Simulation summary

Within DFT (LDA), L12 Al3Sc (remark: doubtful) is found to have a Fermi-surface average of vF of 7.626 10⁵ m/s. calcite-type CNiO3 (+2% uniaxial strain along [11-20], other dimensions held) was studied in DFT-r2SCAN, where its theoretical direct band gap equals 2.967 eV. Within MACE-MPA-0 (machine-learned potential), Al8MoTi3 in Imm2, orthorhombic (+3% biaxial strain in the (001) plane, other dimensions held) is found to have an energy relative to the unstrained structure of 22.66 meV atom⁻¹ and a mean in-plane stress (negative in compression) of 7.078 GPa. NbO6Sc2Sr in R32, rhombohedral (at 6 GPa) was studied in DFT-PBE, where its V/N equals 12 Å3/atom. O5SbTa in Cmcm, orthorhombic was studied in PET-MAD-S 1.6 (machine-learned potential), where its V/N equals 18 Å3/atom. Within DFT-PBE, LuO7Si2Y in C2, monoclinic (on the lattice of LuInSi2O7) is found to have an electron effective mass m* of 0.49 m₀. Within rSCAN, BGaP2 in R3m, rhombohedral (remark: without LO-TO splitting) is found to have a maximum zone-center phonon frequency (no LO-TO splitting) of 730 1/cm. Within PET-OMat-S (machine-learned potential), vacancy-ordered double perovskite Cs2SnCl6 in Fm-3m is found to have a bulk elastic modulus of 8 GPa. Within revTPSS, SiSn in P-3m1, trigonal is found to have a Fermi-surface average of vF of 4.960 10⁵ m/s. Within HSE06@PBE, Ga4Te3Se in P3m1 (+3% uniaxial strain along [0001], other dimensions held) is found to have a theoretical direct band gap of 1.091 eV. HfO6SiSn in P2, monoclinic (at 4.5 GPa) was studied in HSE06@PBE, where its theoretical bandgap equals 5.3 eV. Within PBE+D3(BJ), MoSeTe in P3m1 (+0.75% biaxial strain in the (0001) plane) is found to have a strain along the (0001) plane normal of -0.319 %. ScYAl2O6 in P-3m1 was studied in MACE-MPA-0+D3(BJ) (machine-learned potential), where its arithmetic mean of the Voigt and Reuss shear moduli equals 88.48 GPa, its VRH Young's modulus equals 228.3 GPa, its elastic stiffness coefficient c11 equals 264.2 GPa, its elastic stiffness coefficient c12 equals 130.7 GPa, its elastic stiffness coefficient c13 equals 142.9 GPa and its elastic stiffness coefficient c33 equals 272.7 GPa. Ca3N4SrZn2 in Amm2, orthorhombic (+1.5% biaxial strain in the (001) plane) was studied in DFT-PBEsol, where its electron effective mass m* equals 1.32 m₀. Ga3Ru in P4_2/mnm, tetragonal was studied in PET-OMat-S (machine-learned potential), where its heat of formation equals -0.4 eV atom⁻¹. InN2Y in P3m1, trigonal was studied in DFT-PBEsol (remark: doubtful), where its reciprocal of the direction-averaged inverse hole effective mass equals 2.058 m₀. CaCdZn10 in P6/mmm, hexagonal (+2.4% uniaxial strain along [11-20]) was studied in DFT-PBE, where its theoretical bandgap equals 0.0 eV. Within DFT-PBE, Sr2TiMoO6 in I4/m (-3% uniaxial strain along [100]) is found to have a near-Fermi-level density of states (DOS, window half-width ≈ 0.2 eV) of 0.339 states/eV per atom, a spin polarisation near the Fermi level of 6.73 %, an energy relative to the unstrained structure of 8.384 meV atom⁻¹ and a uniaxial stress (+ tensile, − compressive) of -6.901 GPa. Within DFT-PBEsol, ZnSnPAs in I212121 is found to have a lowest ω_opt(Γ) (< 0 if imaginary) of 68.26 1/cm. cubic PbTiO3 in Pm-3m was studied in DFT-r2SCAN, where its bulk elastic modulus equals 197 GPa. Measurements on PbTiO3 (tetragonal perovskite, P4mm) find a bulk modulus of 88 GPa (single crystal, Brillouin light scattering). AlGaPSb in Pmm2, orthorhombic was studied in DFT-r2SCAN, where its lowest ω_opt(Γ) (< 0 if imaginary) equals 84.07 1/cm. Ba2O6SnTi in Fm-3m, cubic was studied in DFT (LDA), where its V/N equals 13 Å3/atom. Within DFT-r2SCAN, argutite (GeO2) is found to have an electron effective mass m* of 0.25 m₀. MgO2Zn in R3m, rhombohedral (at 4 GPa) was studied in DFT-PBE, where its theoretical bandgap equals 1.4 eV. In the lab, Mg0.5Zn0.5O (alloy) shows a band gap of 4.5 eV (film).